DFT results

Q: What does DFT (PBEsol) give for an ordered alloy with C substituting for 1 of 8 As atoms in gallium arsenide (GaAs) in F-43m, cubic (Ga8As7C (F-43m), uncharged cell, stretched in the [111] direction with all other strains free to relax)?
A: The true tensile stress (at 13% tensile strain) is 11.7 GPa, the true tensile stress (at 13.4% tensile strain) is 11.7 GPa, the true tensile stress (at 15% tensile strain) is 11.4 GPa and the true tensile stress (at 17.5% tensile strain) is 9.81 GPa.

Q: What does r2SCAN with HSE06 band edges give for an interstitial Pd atom (Pd_i) in t-ZrO2 (growth conditions chosen to minimise the dopant's formation energy, Pd chemical potential 0 eV referenced to the element) (remark: a lower state may be missing; an unsure finite-size correction; not checked against measurements)?
A: The formation energy with Fermi level at valence band top (charge +4) is -5.05 eV.

Q: What does r2SCAN+rVV10//rev-vdW-DF2 give for *Pt(CH3) + *O → *Pt(CH2) + *OH on Pt(111) (remark: this method puts whole depositions too far uphill)?
A: The reaction energy (each species adsorbed separately) is 0.07 eV.

Task: estimate the LAK on r2SCAN geometries result for an H atom (neighbours Ga at 1.58 Å (which has 3 O), Ga at 1.73 Å (5 O); nearest O at 2.46 and 2.48 Å) at an O vacancy holding one H (charge 0; as H on metal; the missing O was bonded to 3 Ga; nearest metals Ga at 2.2 Å, Ga at 2.4 Å, Ga at 2.6 Å, Ga at 3.1 Å and Ga at 3.3 Å) in amorphous Ga2O3 (remark: not checked against measurements; a learned potential made the glass; this form is never the stable one in HSE06).
Answer: isotropic ¹H hyperfine coupling 10.7 MHz, principal ¹H hyperfine value (smallest in size) 9.4 MHz, principal ¹H hyperfine value (middle in size) 10.3 MHz and principal ¹H hyperfine value (largest in size) 12.5 MHz

Q: What does ωB97M-V//ωB97X-D3(BJ) give for the gas-phase dissociation Ti(NMe2)4⁻ → Ti(NMe2)3 + NMe2⁻ (remark: not checked against measurements)?
A: The dissociation energy at 0 K is 3.33 eV.

Q: What does r2SCAN meta-GGA give for a Zn atom (bonded to 5 O; to 4 O without the defect; 3.99 Å from the defect) at interstitial H (charge -1; as H on metal; nearest metals Ga at 1.6 Å, Zn at 1.9 Å, Zn at 2.3 Å, In at 3.0 Å and Zn at 3.2 Å) in amorphous In-Ga-Zn oxide (In:Ga:Zn = 1:1:2) (remark: such values missed their lab check; a learned potential made the glass; usually not the lowest form at this charge; includes a lasting rearrangement of the glass)?
A: The quadrupole coupling C_Q of ⁶⁷Zn is -26.0 MHz and the field-gradient asymmetry η is 0.53.

Task: estimate the RPBE on rescaled rev-vdW-DF2 geometries result for substitutional Ti at a top-layer Al site of the Al-terminated θ-CuAl2(001) surface (remark: the same calculation in rev-vdW-DF2 missed its lab check on pure metals).
Answer: substitution energy (Ti taken from solid Ti, Al returned to solid Al) 0.22 eV and segregation energy (from the like site 4.7 Å deep, negative if this site is favored) 0.51 eV

Q: What does HSE06-D3(BJ)//r2SCAN+rVV10 give for the etch step (*Si)(*SiH)2SiF + HF(g) → (*Si)(*SiH)SiF2 + *SiH2 (HF breaking the Si-Si chain bond) on Si(110) with a monolayer of H (one on each outermost Si atom) (lateral cell size: 1.25 nm²) (remark: r2SCAN+rVV10 missed its lab check on barriers)?
A: The activation barrier (from the adsorbed state) is 2.03 eV, the transition-state energy (relative to the separated reactants) is 1.76 eV and the reverse barrier is 1.99 eV.

Q: What does r2SCAN meta-GGA give for a Zn atom (bonded to 4 O; 3.52 Å from the defect) at an O vacancy holding one H (charge +1; as H on metal; the missing O was bonded to 4 Zn; nearest metals Zn at 1.8 Å, Zn at 1.8 Å, Zn at 2.4 Å, Zn at 2.9 Å and Zn at 3.1 Å) in amorphous In-Zn-O with In:Zn = 1:5 (remark: such values missed their lab check; a learned potential made the glass)?
A: The quadrupole coupling C_Q of ⁶⁷Zn is -13.8 MHz and the field-gradient asymmetry η is 0.39.

Q: What does r2SCAN with HSE06 band edges give for interstitial Zn in GeSi3 in P-4m2 (an ordered alloy) (remark: a further charge may be stable; a lower state may be missing; this method missed its lab check)?
A: The lowest stable charge is 0.00 e.

Task: estimate the r2SCAN meta-GGA result for the C-Mg pair (C_Si–Mg_Si) in quartz (SiO2) in P3221, trigonal (charge -2, C1 symmetry, local vibrational mode: the 4th highest of 4, in a phonon gap) (remark: may lie within the host's longitudinal optical band).
Answer: share of the mode's kinetic energy (on the defect's C) 0.47, share of the mode's kinetic energy (on an O 1.44 Å from the defect's C) 0.20, share of the mode's kinetic energy (on an O 1.45 Å from the defect's C) 0.06, share of the mode's kinetic energy (on an O 1.27 Å from the defect's C) 0.05, share of the mode's kinetic energy (on an O 1.46 Å from the defect's C) 0.04 and angle of the motion from the c axis (for the defect's C) 51 degrees

Task: estimate the optB88-vdW//rev-vdW-DF2 result for the decomposition step of surface-bound cyclic C(CH2)CHCHCHCH to cyclic C(CH)CHCHCHCH plus adsorbed H on Ru(0001) (remark: the same calculation in rev-vdW-DF2 missed its lab check).
Answer: activation barrier from the adsorbed reactant 0.84 eV and energy of the transition state relative to the gas-phase reactant -2.77 eV

Task: estimate the rev-vdW-DF2 result for Mo(C6H6)(CO)2 on Mo(110) (remark: this method missed its lab check).
Answer: formation energy (against Mo(s), CH4(g), H2O(g) and H2(g)) 5.95 eV

Task: estimate the r2SCAN ΔSCF result for an interstitial H atom (H_i) in Si2N2O in Cmc21, orthorhombic (charge -1, atom: N with 3 Si at 1.69 to 1.98 Å, 3.5 Å from the defect) (remark: such values missed their lab check).
Answer: core-level N 1s binding-energy shift (relative to the perfect crystal) -1.67 eV, initial-state part of the N 1s shift (relative to the perfect crystal) -1.47 eV and final-state (screening) part of the N 1s shift (relative to the perfect crystal) -0.20 eV

Task: estimate the r2SCAN + a Boltzmann size-effect model result for D022 NbPd3 in I4/mmm ((111) top surface, current in that plane and perpendicular to [1-10], single crystal with fully diffuse surfaces) (remark: not checked against measurements; its bulk resistivity comes from a calculation that missed its lab check).
Answer: square-wire resistivity at 295 K (5 nm wide) 65.8 μΩ cm, square-wire resistivity at 295 K (10 nm wide) 42.2 μΩ cm and square-wire resistivity at 295 K (20 nm wide) 30.0 μΩ cm

Q: What does r2SCAN molecular dynamics give for one impact of a neutral 15 eV He atom on bare (100) face of W (incident along the normal, on a line that passes 1.18 Å from W at the top and 1.37 Å from W 1.5 Å below the top, slab at 0 K) (remark: one trajectory, not a mean)?
A: The kinetic energy of the atoms that stay (at the run's end, after 272 fs) is 3.62 eV, the gain in potential energy (at the run's end, after 272 fs) is 9.90 eV and the energy carried off by the damping that stands for the surrounding solid (at the run's end, after 272 fs) is 1.72 eV.

Task: estimate the ωB97X-D3(BJ) result for gaseous FeCp(NH2) (name: amido(cyclopentadienyl)iron).
Answer: shortest Fe-C distance (center to ligand) 2.229 Å, longest Fe-C distance (center to ligand) 2.331 Å, Fe-N distance 1.854 Å and Cp-Fe-N angle 176 degrees

Task: estimate the ωB97X-D3(BJ) result for gaseous Mo(NtBu)(NH2)⁺ (triplet, cation of: amido(tert-butylimido)molybdenum).
Answer: shortest Mo-N distance (center to ligand) 1.677 Å, longest Mo-N distance (center to ligand) 1.910 Å and N-Mo-N angle 111 degrees

Q: What does ωB97M-V//ωB97X-D3(BJ) give for the gas-phase dissociative electron attachment e⁻ + SnMeCl → SnMe + Cl⁻ (remark: not checked against measurements)?
A: The thermochemical threshold energy at 0 K is 0.41 eV.

Task: estimate the PBE0-D3(BJ) result for the gas-phase reaction GaMe2(OiPr) + NH3 → GaMe(NH2)(OiPr) + CH4.
Answer: magnitude of the transition state's imaginary frequency 1513 cm-1, N-H distance in the transition state (breaking bond) 1.335 Å, Ga-C distance in the transition state (breaking bond) 2.251 Å, C-H distance in the transition state (forming bond) 1.415 Å and Ga-N distance in the transition state (forming bond) 1.963 Å

Task: estimate the HSE06 hybrid DFT result for H_i defect in amorphous In-Ga-Zn oxide, cation ratio In:Ga:Zn = 3:1:2 (168-atom cell, configuration 3, Fermi energy at the conduction band edge, ½H2 reference) (remark: a learned potential made the glass; not checked against measurements).
Answer: formation energy at the most stable site (charge +1) -1.28 eV and formation energy at the most stable site (charge -1, counting only the hydride at -1) 0.78 eV

Q: What does ωB97X-D3(BJ) give for the gas-phase ligand exchange AlF3 + AlCl3 → AlClF2 + AlCl2F?
A: The reaction entropy at 298 K and 1 bar is 18.8 J/(mol K) and the zero-point contribution to the reaction enthalpy is 0.0 kJ/mol.

Task: estimate the HSE06+rVV10 on r2SCAN+rVV10 geometries result for one Ti atom on free-standing monolayer 1H-MoS2 with two S vacancies, one in each face and as close as they can be (remark: not checked against measurements).
Answer: barrier to pass through the sheet from where it lands 3.74 eV

Q: What does transition-state theory with Eckart tunneling on r2SCAN-D4//ωB97X-D3(BJ) give for the gas-phase ligand exchange Ga(CH3)3 + SiH2I2 → Ga(CH3)2I + SiH2ICH3 (remark: not checked against measurements)?
A: The log10 of the rate constant in cm³ molecule⁻¹ s⁻¹ (100 °C, high-pressure limit) is -27.1, the log10 of the rate constant in cm³ molecule⁻¹ s⁻¹ (200 °C, high-pressure limit) is -24.5, the log10 of the rate constant in cm³ molecule⁻¹ s⁻¹ (300 °C, high-pressure limit) is -22.8 and the log10 of the rate constant in cm³ molecule⁻¹ s⁻¹ (400 °C, high-pressure limit) is -21.6.

Q: What does r2SCAN+rVV10 give for wurtzite GaN with Gd on 33.3% of the cation sites ((0001) film at +2% biaxial strain, one quasi-random Ga32Gd16N48 cell, single domain)?
A: The clamped-ion piezoelectric constant e33 is -0.76 C/m², the internal-strain part of the piezoelectric constant e33 is 2.66 C/m² and the clamped-ion elastic constant C33 is 323 GPa.

Task: estimate the B3LYP-D4/C-PCM result for the transition state in the aqueous cleavage of the Si-O bond of Si(OSiH3)(CH3)2-OSiH3 (a cluster model of a low-k organosilicate) by HF with H3O⁺ (3 further explicit waters, etchant at 1 mol/L, its parts already together, direct path with no adduct; at this point: Si-F forms, Si-O breaks and 3 H transfers).
Answer: Si-O distance (bond to the leaving group) 1.833 Å, magnitude of the imaginary frequency 373 cm-1, Si-F distance (forming bond) 2.004 Å and angle between the forming bond and the bond to the leaving group 174 degrees

Q: What does HSE06 hybrid DFT give for (Mg, Mo)-codoped w-GaN with Mg on 12.5% and Mo on 4.17% of cation sites (zero stress, one Ga40Mg6Mo2N48 special quasirandom structure (SQS)) (remark: not checked against measurements)?
A: The longitudinal sound speed along c at open circuit is 7.67 km/s.

Task: estimate the ωB97M-V/SMD//B3LYP-D4 result for the oxidation of the Ga–As bond in the GaAs cluster model Ga(OH)2(H2O)-AsH2 by H2O2 in aqueous solution (multistep oxidation in 1 M etchant with 2 extra explicit solvent waters) (remark: this method missed its lab check; B3LYP-D4 and ωB97M-V disagree, so the saddle may be misplaced; probably too high, as this functional overestimates saddles with a long O-O bond; the metal has fewer neighbors than in many solids, so may react far more easily than its film; the metal may hold too few waters; ωB97M-V's barriers on metals are below measured ones).
Answer: Gibbs energy barrier at 25 °C (largest rise from the reactants or any minimum reached first) 110.2 kJ/mol and log10 of the Eyring rate per bond in s⁻¹ (25 °C, 1 mol/L of etchant) -6.5

Q: What does r2SCAN meta-GGA give for a Zn atom (neighbours O at 1.95, 2.07, 2.28 and 2.48 Å; H at 1.59 Å; nearest metal Zn at 3.13 Å; 1.59 Å from the defect) at interstitial H (charge -1; as H on metal; nearest metals Zn at 1.6 Å, Ga at 2.6 Å, Zn at 2.6 Å, Zn at 3.0 Å and Ga at 3.1 Å) in amorphous Ga-Zn-O with Ga:Zn = 1:1 (remark: such values missed their lab check; a learned potential made the glass; usually not the lowest form at this charge)?
A: The quadrupole coupling C_Q of ⁶⁷Zn is 24.3 MHz and the field-gradient asymmetry η is 0.76.

Q: What does r2SCAN-D4/SMD//B3LYP-D4 with no outer waters give for the aqueous-phase ligand exchange [Cu(H2O)4]⁺ + C3H6NO2⁻ → [Cu(C3H6NO2)(H2O)] + 3 H2O (ligand, in any protonation state: β-alaninate) (remark: the same calculation in ωB97M-V/SMD missed its lab check; the method's mean absolute error on like measurements is 8.8 log units)?
A: The log10 of the binding constant at 25 °C is 13.3.

Task: estimate the r2SCAN+rVV10 result for (0001)-oriented wurtzite-type Al0.67Sc0.33N between Ti-terminated TiB2(0001) electrodes at zero bias (8 cation planes thick, ordered alloy with zigzag chains of the rarer cation, AlB2-type TiB2 strained to fit the film, abrupt single-domain model, at the interface that the polarization points away from) (remark: not checked against measurements; the electrode is strained by up to 6.8%).
Answer: areal density of contacts from the film's N to the electrode's Ti 25.3 per nm², shortest length of contacts from the film's N to the electrode's Ti 2.15 Å, mean length of contacts from the film's N to the electrode's Ti 2.28 Å, areal density of contacts from the film's Al to the electrode's Ti 14.5 per nm², shortest length of contacts from the film's Al to the electrode's Ti 2.62 Å and mean length of contacts from the film's Al to the electrode's Ti 2.85 Å

Task: estimate the B3LYP-D4/C-PCM with no outer waters result for aqueous [GeF3(OH)3]²⁻ (octahedral, singlet).
Answer: shortest bond length from Ge to F 1.874 Å, longest bond length from Ge to F 1.893 Å, shortest bond length from Ge to hydroxide 1.874 Å and longest bond length from Ge to hydroxide 1.888 Å